| compound | symmetry | case | method | remark | result |
|---|---|---|---|---|---|
| monoclinic HfO2 | P21/c | F on O's site next to a vacancy of O, charge +1, on the O site with 4 Hf at 2.14 to 2.25 Å and the O site with 3 Hf at 2.04 to 2.14 Å, atom: Hf with 5 O at 2.04 to 2.19 Å and 1 F at 2.15 Å, 2.1 Å from the defect | r2SCAN ΔSCF | such values missed their lab check, which had only other elements; the frozen core may make Hf's shifts 10 to 20% too large | Hf 4f BE shift vs. pristine crystal -0.12 eV; initial-state component of the hafnium 4f XPS chemical shift, referenced to the defect-free host 0.28 eV; ΔEB(Hf 4f) due to final-state effects (vs. the pristine host) -0.40 eV |
| HfSiO4 | I41/amd | vacancy of O, charge +2, atom: Hf with 7 O at 1.99 to 2.27 Å, 2.3 Å from the defect | r2SCAN ΔSCF | such values missed their lab check, which had only other elements; the frozen core may make Hf's shifts 10 to 20% too large | Hf 4f BE shift vs. pristine crystal 0.84 eV; initial-state component of the hafnium 4f XPS chemical shift, referenced to the defect-free host 0.84 eV; ΔEB(Hf 4f) due to final-state effects (vs. the pristine host) 0.00 eV |
| hafnium zirconate | Pc, no. 7 | tantalum substituting for hafnium (TaHf), polar orthorhombic phase, Hf and Zr in alternate (001) planes, charge +1, atom: Hf with 7 O at 2.03 to 2.24 Å, 3.8 Å from the defect | PBEsol ΔSCF on r2SCAN geometries | such values missed their lab check, which had only other elements; the frozen core may make Hf's shifts 10 to 20% too large | Hf 4f BE shift vs. pristine crystal 0.19 eV |